Calculated properties

Formula  Symmetry  System  Method  Remark  Result
RbTe6  C2/c, No. 15  r²SCAN geometry, b < a < c setting  r2SCAN + Boltzmann transport with a constant mean free path  this method missed its lab check; without dispersion, so weakly bound layers or chains may lie too far apart; so anisotropic that a polycrystal's value can lie far from the mean; numerically unsure, as it hardly conducts in one direction  ordinary weak-field Hall coefficient at 295 K (negative if electron-like) (averaged over directions) 67.6 ×10⁻¹⁰ m³/C
SrPdSi  P213  r2SCAN structure  PBEsol + Boltzmann transport with a constant relaxation time  the same calculation in r2SCAN missed its lab check on Hall coefficients for a constant mean free path  ordinary weak-field Hall coefficient at 295 K (negative if electron-like) 12.5 ×10⁻¹⁰ m³/C
Pt3NaO4  Pm-3n, No. 223  cell and coordinates from the r²SCAN meta-GGA  LAK + Boltzmann transport with a constant relaxation time  the same calculation in r2SCAN missed its lab check on Hall coefficients for a constant mean free path  ordinary weak-field Hall coefficient at 295 K (negative if electron-like) 1.08 ×10⁻¹⁰ m³/C
Hf2In5  P4/mbm  r2SCAN structure  LAK + Boltzmann transport with a constant relaxation time  the same calculation in r2SCAN missed its lab check on Hall coefficients for a constant mean free path; so anisotropic that a polycrystal's value can lie far from the mean  ordinary weak-field Hall coefficient at 295 K (negative if electron-like) (field along a) 6.34 ×10⁻¹⁰ m³/C; ordinary weak-field Hall coefficient at 295 K (negative if electron-like) (field along c) 3.50 ×10⁻¹⁰ m³/C; ordinary weak-field Hall coefficient at 295 K (negative if electron-like) (averaged over directions) 5.39 ×10⁻¹⁰ m³/C
Pb3Ba  R-3m, No. 166  cell and coordinates from the r²SCAN meta-GGA  r2SCAN + spin-orbit coupling + Boltzmann transport with a constant mean free path  the same calculation in r2SCAN missed its lab check; so anisotropic that a polycrystal's value can lie far from the mean  ordinary weak-field Hall coefficient at 295 K (negative if electron-like) (field along a) -4.97 ×10⁻¹⁰ m³/C; ordinary weak-field Hall coefficient at 295 K (negative if electron-like) (field along c) -4.20 ×10⁻¹⁰ m³/C; ordinary weak-field Hall coefficient at 295 K (negative if electron-like) (averaged over directions) -4.71 ×10⁻¹⁰ m³/C
A15 Mo3Si  Pm-3n, No. 223  cell and coordinates from the r²SCAN meta-GGA  PBEsol + Boltzmann transport with a constant relaxation time  the same calculation in r2SCAN missed its lab check on Hall coefficients for a constant mean free path; the mean Hall coefficient's sign depends on the scattering that is assumed  ordinary weak-field Hall coefficient at 295 K (negative if electron-like) 0.175 ×10⁻¹⁰ m³/C
SnCaLi  P-6m2, No. 187  cell and coordinates from the r²SCAN meta-GGA  r2SCAN + spin-orbit coupling + Boltzmann transport with a constant mean free path  the same calculation in r2SCAN missed its lab check  ordinary weak-field Hall coefficient at 295 K (negative if electron-like) (field along a) 15.5 ×10⁻¹⁰ m³/C; ordinary weak-field Hall coefficient at 295 K (negative if electron-like) (field along c) 15.1 ×10⁻¹⁰ m³/C; ordinary weak-field Hall coefficient at 295 K (negative if electron-like) (averaged over directions) 15.4 ×10⁻¹⁰ m³/C
Rb2Au3  Immm  r2SCAN structure, axes a < b < c  LAK + Boltzmann transport with a constant relaxation time  the same calculation in r2SCAN missed its lab check on Hall coefficients for a constant mean free path; so anisotropic that a polycrystal's value can lie far from the mean  ordinary weak-field Hall coefficient at 295 K (negative if electron-like) (field along a) -4.52 ×10⁻¹⁰ m³/C; ordinary weak-field Hall coefficient at 295 K (negative if electron-like) (field along b) -5.07 ×10⁻¹⁰ m³/C; ordinary weak-field Hall coefficient at 295 K (negative if electron-like) (field along c) 0.098 ×10⁻¹⁰ m³/C; ordinary weak-field Hall coefficient at 295 K (negative if electron-like) (averaged over directions) -3.16 ×10⁻¹⁰ m³/C
MnP-type MoAs  -  r²SCAN geometry, b < a < c setting  r2SCAN + spin-orbit coupling + Boltzmann transport with a constant relaxation time  the same calculation in r2SCAN missed its lab check on Hall coefficients for a constant mean free path  ordinary weak-field Hall coefficient at 295 K (negative if electron-like) (field along a) -2.18 ×10⁻¹⁰ m³/C; ordinary weak-field Hall coefficient at 295 K (negative if electron-like) (field along b) -4.75 ×10⁻¹⁰ m³/C; ordinary weak-field Hall coefficient at 295 K (negative if electron-like) (field along c) 3.27 ×10⁻¹⁰ m³/C; ordinary weak-field Hall coefficient at 295 K (negative if electron-like) (averaged over directions) -1.22 ×10⁻¹⁰ m³/C
TiBaSe3  P63/mmc, No. 194  cell and coordinates from the r²SCAN meta-GGA  PBEsol + Boltzmann transport with a constant mean free path  the same calculation in r2SCAN missed its lab check; without dispersion, so weakly bound layers or chains may lie too far apart; so anisotropic that a polycrystal's value can lie far from the mean  ordinary weak-field Hall coefficient at 295 K (negative if electron-like) (field along a) 3.72 ×10⁻¹⁰ m³/C; ordinary weak-field Hall coefficient at 295 K (negative if electron-like) (field along c) 106 ×10⁻¹⁰ m³/C; ordinary weak-field Hall coefficient at 295 K (negative if electron-like) (averaged over directions) 37.7 ×10⁻¹⁰ m³/C
Bi2Ni  C2/m, No. 12  r2SCAN-relaxed structure, b < c < a  r2SCAN + Boltzmann transport with a constant mean free path  this method missed its lab check; the mean Hall coefficient's sign depends on the scattering that is assumed; the bands' parts of the mean Hall coefficient nearly cancel, so unequal scattering could change even its sign  ordinary weak-field Hall coefficient at 295 K (negative if electron-like) (averaged over directions) -1.40 ×10⁻¹⁰ m³/C
Ca2LiGe3  Pnnm, No. 58  DFT-r2SCAN optimised structure, c_0 < a_0 < b_0  LAK + Boltzmann transport with a constant relaxation time  the same calculation in r2SCAN missed its lab check on Hall coefficients for a constant mean free path; so anisotropic that a polycrystal's value can lie far from the mean; numerically unsure, as it hardly conducts in one direction  ordinary weak-field Hall coefficient at 295 K (negative if electron-like) (field along a) 4.17 ×10⁻¹⁰ m³/C; ordinary weak-field Hall coefficient at 295 K (negative if electron-like) (field along b) 12.8 ×10⁻¹⁰ m³/C; ordinary weak-field Hall coefficient at 295 K (negative if electron-like) (field along c) 13.9 ×10⁻¹⁰ m³/C; ordinary weak-field Hall coefficient at 295 K (negative if electron-like) (averaged over directions) 10.3 ×10⁻¹⁰ m³/C
HfB12  Fm-3m, No. 225  cell and coordinates from the r²SCAN meta-GGA  HSE06 + Boltzmann transport with a constant relaxation time  the same calculation in r2SCAN missed its lab check on Hall coefficients for a constant mean free path  ordinary weak-field Hall coefficient at 295 K (negative if electron-like) -2.42 ×10⁻¹⁰ m³/C
Ni2Ta3Si  Fd-3m, No. 227  cell and coordinates from the r²SCAN meta-GGA  PBEsol + Boltzmann transport with a constant relaxation time  the same calculation in r2SCAN missed its lab check on Hall coefficients for a constant mean free path; the mean Hall coefficient's sign depends on the scattering that is assumed  ordinary weak-field Hall coefficient at 295 K (negative if electron-like) 0.881 ×10⁻¹⁰ m³/C
La2PI2  P-3m1, No. 164  cell and coordinates from the r²SCAN meta-GGA  LAK + Boltzmann transport with a constant relaxation time  the same calculation in r2SCAN missed its lab check on Hall coefficients for a constant mean free path; without dispersion, so weakly bound layers or chains may lie too far apart; so anisotropic that a polycrystal's value can lie far from the mean; numerically unsure, as it hardly conducts in one direction  ordinary weak-field Hall coefficient at 295 K (negative if electron-like) (field along a) -3.61 ×10⁻¹⁰ m³/C; ordinary weak-field Hall coefficient at 295 K (negative if electron-like) (field along c) -8.50 ×10⁻¹⁰ m³/C; ordinary weak-field Hall coefficient at 295 K (negative if electron-like) (averaged over directions) -5.24 ×10⁻¹⁰ m³/C
Ga2Rh3La  P6/mmm, No. 191  cell and coordinates from the r²SCAN meta-GGA  PBEsol + Boltzmann transport with a constant mean free path  the same calculation in r2SCAN missed its lab check; may not be converged; so anisotropic that a polycrystal's value can lie far from the mean  ordinary weak-field Hall coefficient at 295 K (negative if electron-like) (field along a) -0.401 ×10⁻¹⁰ m³/C; ordinary weak-field Hall coefficient at 295 K (negative if electron-like) (field along c) 10.8 ×10⁻¹⁰ m³/C; ordinary weak-field Hall coefficient at 295 K (negative if electron-like) (averaged over directions) 3.33 ×10⁻¹⁰ m³/C
Cd2Ba3Sb4  C2/m, No. 12  r2SCAN-relaxed structure, b < c < a  r2SCAN + spin-orbit coupling + Boltzmann transport with a constant mean free path  the same calculation in r2SCAN missed its lab check; without dispersion, so weakly bound layers or chains may lie too far apart; its Fermi surface is small, so slight doping could change this greatly; so anisotropic that a polycrystal's value can lie far from the mean  ordinary weak-field Hall coefficient at 295 K (negative if electron-like) (averaged over directions) 140 ×10⁻¹⁰ m³/C
YB12  Fm-3m, No. 225  cell and coordinates from the r²SCAN meta-GGA  PBEsol + Boltzmann transport with a constant relaxation time  the same calculation in r2SCAN missed its lab check on Hall coefficients for a constant mean free path  ordinary weak-field Hall coefficient at 295 K (negative if electron-like) -4.53 ×10⁻¹⁰ m³/C
CuNi2Ti  Pmmn, No. 59  at the r2SCAN equilibrium geometry, lattice constants ordered a < c < b  LAK + Boltzmann transport with a constant mean free path  the same calculation in r2SCAN missed its lab check; so anisotropic that a polycrystal's value can lie far from the mean  ordinary weak-field Hall coefficient at 295 K (negative if electron-like) (field along a) 2.19 ×10⁻¹⁰ m³/C; ordinary weak-field Hall coefficient at 295 K (negative if electron-like) (field along b) -0.556 ×10⁻¹⁰ m³/C; ordinary weak-field Hall coefficient at 295 K (negative if electron-like) (field along c) 0.783 ×10⁻¹⁰ m³/C; ordinary weak-field Hall coefficient at 295 K (negative if electron-like) (averaged over directions) 0.805 ×10⁻¹⁰ m³/C
A15 HgZr3  -  cell and coordinates from the r²SCAN meta-GGA  PBEsol + Boltzmann transport with a constant mean free path  the same calculation in r2SCAN missed its lab check  ordinary weak-field Hall coefficient at 295 K (negative if electron-like) 5.39 ×10⁻¹⁰ m³/C
Pb3La5As  P63/mcm, No. 193  cell and coordinates from the r²SCAN meta-GGA  HSE06 + Boltzmann transport with a constant mean free path  the same calculation in r2SCAN missed its lab check; its Fermi surface is small, so slight doping could change this greatly; this method found a gap on its coarse mesh, which may be false; the mean Hall coefficient's sign depends on the scattering that is assumed  ordinary weak-field Hall coefficient at 295 K (negative if electron-like) (field along a) 94.9 ×10⁻¹⁰ m³/C; ordinary weak-field Hall coefficient at 295 K (negative if electron-like) (field along c) -352 ×10⁻¹⁰ m³/C; ordinary weak-field Hall coefficient at 295 K (negative if electron-like) (averaged over directions) -54.1 ×10⁻¹⁰ m³/C
B2 CdSc  Pm-3m, No. 221  -  r2SCAN + Boltzmann transport with electron-phonon scattering  this method missed its lab check on Hall coefficients for a constant mean free path; may not be converged  ordinary weak-field Hall coefficient at 295 K (negative if electron-like) 0.134 ×10⁻¹⁰ m³/C; phonon-limited Hall mobility at 295 K 0.73 cm²/(V s)
CoW2B2  Immm, No. 71  r2SCAN-relaxed structure, a < b < c  r2SCAN + Boltzmann transport with a constant relaxation time  this method missed its lab check on Hall coefficients for a constant mean free path; the mean Hall coefficient's sign depends on the scattering that is assumed  ordinary weak-field Hall coefficient at 295 K (negative if electron-like) (field along a) 0.124 ×10⁻¹⁰ m³/C; ordinary weak-field Hall coefficient at 295 K (negative if electron-like) (field along b) -1.45 ×10⁻¹⁰ m³/C; ordinary weak-field Hall coefficient at 295 K (negative if electron-like) (field along c) 1.02 ×10⁻¹⁰ m³/C; ordinary weak-field Hall coefficient at 295 K (negative if electron-like) (averaged over directions) -0.103 ×10⁻¹⁰ m³/C
ZnNiLa  P-62m, No. 189  cell and coordinates from the r²SCAN meta-GGA  PBEsol + Boltzmann transport with a constant relaxation time  the same calculation in r2SCAN missed its lab check on Hall coefficients for a constant mean free path  ordinary weak-field Hall coefficient at 295 K (negative if electron-like) (field along a) -2.26 ×10⁻¹⁰ m³/C; ordinary weak-field Hall coefficient at 295 K (negative if electron-like) (field along c) 2.74 ×10⁻¹⁰ m³/C; ordinary weak-field Hall coefficient at 295 K (negative if electron-like) (averaged over directions) -0.595 ×10⁻¹⁰ m³/C
Ni3Sn  Pmmn  r2SCAN structure, axes a < c < b  LAK + Boltzmann transport with a constant relaxation time  the same calculation in r2SCAN missed its lab check on Hall coefficients for a constant mean free path; the mean Hall coefficient's sign depends on the scattering that is assumed  ordinary weak-field Hall coefficient at 295 K (negative if electron-like) (field along a) 0.053 ×10⁻¹⁰ m³/C; ordinary weak-field Hall coefficient at 295 K (negative if electron-like) (field along b) -0.123 ×10⁻¹⁰ m³/C; ordinary weak-field Hall coefficient at 295 K (negative if electron-like) (field along c) 0.612 ×10⁻¹⁰ m³/C; ordinary weak-field Hall coefficient at 295 K (negative if electron-like) (averaged over directions) 0.181 ×10⁻¹⁰ m³/C
NbNiB2  Pnma  r2SCAN structure, axes b < a < c  LAK + Boltzmann transport with a constant mean free path  the same calculation in r2SCAN missed its lab check; so anisotropic that a polycrystal's value can lie far from the mean  ordinary weak-field Hall coefficient at 295 K (negative if electron-like) (field along a) -11.9 ×10⁻¹⁰ m³/C; ordinary weak-field Hall coefficient at 295 K (negative if electron-like) (field along b) 4.37 ×10⁻¹⁰ m³/C; ordinary weak-field Hall coefficient at 295 K (negative if electron-like) (field along c) 0.627 ×10⁻¹⁰ m³/C; ordinary weak-field Hall coefficient at 295 K (negative if electron-like) (averaged over directions) -2.29 ×10⁻¹⁰ m³/C
Pt5P2  C2/c, No. 15  r2SCAN-relaxed structure, b < c < a  PBEsol + Boltzmann transport with a constant relaxation time  the same calculation in r2SCAN missed its lab check on Hall coefficients for a constant mean free path; a component's sign depends on the scattering that is assumed  ordinary weak-field Hall coefficient at 295 K (negative if electron-like) (averaged over directions) 2.02 ×10⁻¹⁰ m³/C
Ru5Mg2B4  Pbam, No. 55  DFT-r2SCAN optimised structure, c_0 < a_0 < b_0  PBEsol + Boltzmann transport with a constant mean free path  the same calculation in r2SCAN missed its lab check; a component's sign depends on the scattering that is assumed; so anisotropic that a polycrystal's value can lie far from the mean  ordinary weak-field Hall coefficient at 295 K (negative if electron-like) (field along a) 3.35 ×10⁻¹⁰ m³/C; ordinary weak-field Hall coefficient at 295 K (negative if electron-like) (field along b) 4.46 ×10⁻¹⁰ m³/C; ordinary weak-field Hall coefficient at 295 K (negative if electron-like) (field along c) -2.19 ×10⁻¹⁰ m³/C; ordinary weak-field Hall coefficient at 295 K (negative if electron-like) (averaged over directions) 1.87 ×10⁻¹⁰ m³/C
Ga9Ni13  C2/m, No. 12  r2SCAN-relaxed structure, b < c < a  r2SCAN + spin-orbit coupling + Boltzmann transport with a constant mean free path  the same calculation in r2SCAN missed its lab check  ordinary weak-field Hall coefficient at 295 K (negative if electron-like) (averaged over directions) -0.473 ×10⁻¹⁰ m³/C
La2Li2Si3  Cmcm, No. 63  at the r2SCAN equilibrium geometry, lattice constants ordered a < c < b  PBEsol + Boltzmann transport with a constant relaxation time  the same calculation in r2SCAN missed its lab check on Hall coefficients for a constant mean free path; the mean Hall coefficient's sign depends on the scattering that is assumed; so anisotropic that a polycrystal's value can lie far from the mean  ordinary weak-field Hall coefficient at 295 K (negative if electron-like) (field along a) -30.9 ×10⁻¹⁰ m³/C; ordinary weak-field Hall coefficient at 295 K (negative if electron-like) (field along b) 28.8 ×10⁻¹⁰ m³/C; ordinary weak-field Hall coefficient at 295 K (negative if electron-like) (field along c) 25.9 ×10⁻¹⁰ m³/C; ordinary weak-field Hall coefficient at 295 K (negative if electron-like) (averaged over directions) 7.96 ×10⁻¹⁰ m³/C
Au3Zr  Pmmn, No. 59  at the r2SCAN equilibrium geometry, lattice constants ordered a < c < b  HSE06 + Boltzmann transport with a constant mean free path  the same calculation in r2SCAN missed its lab check; the mean Hall coefficient's sign depends on the scattering that is assumed; so anisotropic that a polycrystal's value can lie far from the mean  ordinary weak-field Hall coefficient at 295 K (negative if electron-like) (field along a) -0.351 ×10⁻¹⁰ m³/C; ordinary weak-field Hall coefficient at 295 K (negative if electron-like) (field along b) 0.646 ×10⁻¹⁰ m³/C; ordinary weak-field Hall coefficient at 295 K (negative if electron-like) (field along c) 0.668 ×10⁻¹⁰ m³/C; ordinary weak-field Hall coefficient at 295 K (negative if electron-like) (averaged over directions) 0.321 ×10⁻¹⁰ m³/C
TlPdLa  P-62m, No. 189  cell and coordinates from the r²SCAN meta-GGA  r2SCAN + spin-orbit coupling + Boltzmann transport with a constant relaxation time  the same calculation in r2SCAN missed its lab check on Hall coefficients for a constant mean free path; so anisotropic that a polycrystal's value can lie far from the mean  ordinary weak-field Hall coefficient at 295 K (negative if electron-like) (field along a) 2.70 ×10⁻¹⁰ m³/C; ordinary weak-field Hall coefficient at 295 K (negative if electron-like) (field along c) 17.6 ×10⁻¹⁰ m³/C; ordinary weak-field Hall coefficient at 295 K (negative if electron-like) (averaged over directions) 7.66 ×10⁻¹⁰ m³/C